Calculated properties

formula  symmetry  case  theory  remark  result
2H-aluminum nitride  -  substitutional sulfur impurity at the nitrogen site next to an aluminum vacancy, spin magnetic moments of 1 and 0 μB in charge states -1 and -2, respectively  r²SCAN  such values missed their lab check  0 K emission peak width (FWHM) for capture of a CBM electron by the -1 charge state 0.55 eV; luminescence band width at 0 K for capture of a hole by the defect with charge -2 0.41 eV
gaseous iPrCpH  -  name: 1-isopropylcyclopentadiene  binary-encounter-Bethe (BEB) theory on G0W0 levels//ωB97X-D3(BJ)  not checked against measurements  k_ion (Maxwellian electrons, kBT = 2 eV) 6.5e-16 m³/s; k_ion (Maxwellian electrons, kBT = 3 eV) 4.7e-15 m³/s; k_ion (Maxwellian electrons, kBT = 5 eV) 2.9e-14 m³/s; k_ion (Maxwellian electrons, kBT = 10 eV) 1.5e-13 m³/s
InMe3 adsorbed on bare WC(0001), ending in W  -  coverage 1.14 per nm², reacted: split into InCH3 (on W) and 2 × CH3 (on W), 2 In-C bonds opened  vdW-DF2  the same calculation in r2SCAN+rVV10 missed its lab check  reaction energy for chemisorption from the gas, with reaction at the surface (negative = exothermic) -3.02 eV
the gas-phase ligand exchange TaI5 + TiCl4 → TaClI4 + TiCl3I  -  -  PBE0-D3(BJ)//ωB97X-D3(BJ)  not checked against measurements  enthalpy of the singlet transition state for step 2 of 2 relative to the separated reactants at 298 K -21.1 kJ/mol
amorphous In-Ga-Zn-O (In:Ga:Zn = 2:1:2)  -  O atom (bonded to 3 In and 1 Zn; 3.21 Å from the defect) (the higher in coupling of 2 such) at an O vacancy with one H 2.2 Å away (charge -1; as H on metal; the missing O was bonded to 2 In and 1 Zn; the metals nearest to the vacant site are Zn at 1.7 Å, In at 2.0 Å, In at 2.4 Å, Zn at 2.9 Å and Ga at 3.5 Å)  LAK on r2SCAN geometries  such values missed their lab check; a learned potential made the glass; metals trap two of the electrons, and in HSE06 such forms are almost never as stable as charge +1  nuclear quadrupole coupling constant C_Q of ¹⁷O 2.61 MHz
Zr interstitial in a-Ni₅₀Zr₅₀  -  initially placed in the largest voids and relaxed, averaged over sites  RPBE on r2SCAN geometries  the same calculation in r2SCAN missed its lab check; a learned potential made the glass; single hops understate the barrier to diffusion  lowest single-hop migration barrier 1.09 eV
gaseous BaMe2  -  name: dimethylbarium  binary-encounter-Bethe (BEB) theory on G0W0 levels//ωB97X-D3(BJ)  not checked against measurements; too low, as an outer core shell is left out  electron energy E_max at peak ionization cross section 52 eV
TiN(001)/monoclinic ZrO₂(010)/TiN(001) capacitor with excess oxygen (5.5 atoms/nm²)  -  N atom (bonded to 1 N at 1.34 Å and 3 Ti at 2.03 to 2.08 Å; 2.5 Å from the defect's centre; 0.4 Å into the electrode from the electrode's outer plane) at interstitial F (2.4 Å into the electrode from the electrode's outer plane) in a stack  PBEsol ΔSCF on r2SCAN geometries  atoms' shifts narrowly missed their lab check; one small model of the interface; includes a wider rearrangement of the stack; atoms move off their sites  N 1s CLS vs. the same atom with the defect absent 0.73 eV; initial-state part of the defect-induced N 1s BE shift (same atom, with vs. without the defect) 0.45 eV; N 1s ΔBE, final-state part (with defect minus without, same atom) 0.28 eV
zincblende indium phosphide  F-43m, No. 216  substitutional oxygen impurity at the phosphorus site next to a substitutional oxygen impurity at the phosphorus site, charge +1, spin 1/2, about Cs symmetry, nucleus: O with 3 In at 2.21 Å, part of the defect, 3.05 Å from the atom with the most spin  r2SCAN on HSE06 geometries  this charge is never the stable one  eQV_zz/h at the ¹⁷O nucleus 4.75 MHz; spin density integrated over the atom's Voronoi cell 0.057 electrons
otherwise clean InAs(111)B-2×2  -  reaction H* → H(g) (desorption of a radical) at a surface As adatom, next to an unterminated As atom, 1.92 nm² supercell  r2SCAN+rVV10  not checked against measurements; includes a rearrangement of the surface; the surface rearranged as it relaxed  E_desorption 1.37 eV
the gas-phase ligand exchange Ti(CH3)Br3 + Al(CH3)3 → Ti(CH3)2Br2 + Al(CH3)2Br  -  -  ωB97X-D3(BJ)  -  d(Ti-Br) for the reacting bond of reactant 1 2.32 Å; MBO of the reacting Ti–Br bond in reactant 1 1.17; Hirshfeld charge of Ti in the first reactant 0.37 e; reacting Al-C bond distance in reactant 2 1.96 Å; Mayer's bond order for the reacting aluminum-carbon bond in the second-listed reactant 1.05; aluminum partial charge in reactant 2 (Hirshfeld scheme) 0.59 e
the aqueous cleavage of the Si-O bond of Si(OSiH3)(CH3)2-OSiH3 (a cluster model of a low-k organosilicate) by H3PO4 with H3O⁺  -  3 further explicit waters, etchant at 1 mol/L, its parts already together, associative path  B3LYP-D4/C-PCM  this method missed its lab check  free energy rise between the two structures that determine the ωB97M-V barrier (25 °C) 88.2 kJ/mol
gas-phase dissociation NbF4(NEtMe) → NbF3(NEtMe) + F  -  -  B2GP-PLYP-D3(BJ)//ωB97X-D3(BJ)  not checked against measurements  bond dissociation energy (BDE) at 0 K 5.31 eV
electron-impact dissociative ionization of gaseous Si(tBu)F₃ to SiF₃⁺ and neutral tBu, with 2 electrons leaving  -  -  CCSD(T)//ωB97X-D3(BJ)  not checked against measurements  thermochemical reaction threshold ΔE(0 K) 13.06 eV
NH₂/NH-terminated a-Si₃N₄ (4.3 NH₂ nm⁻², 4.3 NH nm⁻²)  -  etch step (*N)SiF3 + HCl(g) → *NH + SiClF3(g) (HCl breaking the last Si-N back bond; once the site has reacted with 2 HF), Si center with bond distances of 1.57, 1.58 and 1.59 Å to F and 1.68 Å to N before reaction, 1.68 Å bond cleaved, 1.16 nm² simulation cell  HSE06-D3(BJ)//r2SCAN+rVV10  not checked against measurements; a proton is already shared or passed in the adsorbed state; one patch of a glass that a learned potential made; one site of one small amorphous model; the reference surface relaxed to a lower form; the surface is metastable, as it has a lower form  reactant adsorption energy (negative if bound) -1.11 eV
amorphous In-Ga-Zn-O (In:Ga:Zn = 2:1:3)  -  O atom (bonded to 2 In, 1 Ga and 1 Zn at 1.88 to 2.26 Å), non-defective cell, melt-quench realization 5  LAK on r2SCAN geometries  such values missed their lab check; a learned potential made the glass; the sign means little, as η is near 1  nuclear quadrupole coupling constant C_Q of ¹⁷O 1.76 MHz
Te-doped AlAs (F-43m, 3.4×10²⁰ cm⁻³, 1.56% of As sites substituted)  -  periodic charge-neutral doping, pristine r2SCAN lattice constants, SOC not included  HSE06 on r2SCAN geometries  not checked against measurements  height of the Fermi level above the conduction band bottom 0.221 eV
one Ti atom adsorbed on the Au(111) slab with an applied equibiaxial tensile strain of 1.5%  -  -  GGA-PBEsol  the same calculation in r2SCAN+rVV10 missed its lab check on metal adatoms  atomic adsorption energy with respect to the isolated atom (negative means binding) -4.425 eV
clean rhodium (111) surface  -  ordered monolayer of the phosphonic acid C18H39O3P (R-PO(OH)2 → RPO3H* + ½ H2, R = octadecyl), 3.22 molecules per square nanometre, with 1 in the computational cell  BEEF-vdW on rev-vdW-DF2 geometries  this kind of calculation missed its lab check; such changes were mostly too negative  work function shift relative to the uncoated surface -1.45 eV
Ir(111) surface with a 1/4 ML (2×2) oxygen overlayer in fcc hollow sites  -  Ti atom (in I3Ti; bonded to 3 I, and to O and 2 Ir of the surface) of reacted TiI4 (split into I3Ti (on Ir and O) and I (on Ir)), θ = 0.98 nm⁻²  RPBE ΔSCF on r2SCAN+rVV10 geometries  its lab check passed, but had no case like this; its calibration, in a metal, may not carry over; other products may be lower; less sure for a transition metal in a compound  Ti 2p3/2 core-level binding energy (CLBE, Fermi-level reference, aligned to one measured peak) 455.00 eV
Pd_2 cluster on α-cristobalite SiO₂(101) (2.4 OSiMe3/nm², 2.4 OH/nm²)  -  -  r2SCAN+rVV10  this method missed its lab check; reactions weren't searched for, so a lower one may exist  energy difference E(surface bonds broken) − E(lowest intact form) -0.21 eV
NbSi₂ (niobium disilicide)  P6₂22, No. 180  freestanding [2-1-10]-oriented nanowire, 0.59 nm in diameter,, Nb₃Si₆ per period, 9 atoms in total  r²SCAN  partly reconstructed from the ideal cut; magnetic here, unlike the bulk, perhaps spuriously; functionals differ widely on its moments; another spin state competes  largest atomic moment, m_max 0.15 μ_B; lowest signed atom-resolved magnetic moment (positive along the largest moment) -0.04 μ_B; sum of local magnetic moments per 9-atom cell 0.26 μ_B
amorphous In-Ga oxide (In:Ga = 1:5)  -  O atom (bonded to 1 In and 2 Ga; 3.53 Å from the defect) at an O vacancy (charge 0; the missing O was bonded to 1 In and 2 Ga; nearest metals Ga at 1.5 Å, In at 1.8 Å, Ga at 2.3 Å, Ga at 3.2 Å and Ga at 3.4 Å)  HSE06 on r2SCAN geometries  such values missed their lab check; a learned potential made the glass  nuclear quadrupole coupling constant C_Q of ¹⁷O 5.85 MHz
anatase TiO2  I41/amd  Co on Ti's site, charge 0, spin 1/2, about C2v symmetry  HSE  a lower, rearranged state exists  net spin magnetization summed over all Co sites 0.94 electrons; net spin magnetization summed over all O sites 0.06 electrons; net spin magnetization summed over all Ti sites 0.01 electrons